H$_2$(ads) → 2 H(ads) on Mo(110) with 10.7 preadsorbed F atoms per nm² (lateral cell area: 1.12 nm²) was studied in rev-vdW-DF2 (remark: this method missed its lab check on clean surfaces' barriers; the layer has a lower arrangement that the search missed; any barrier to entering the layer is left out), where its transition-state energy relative to the gas-phase reactant equals -0.01 eV.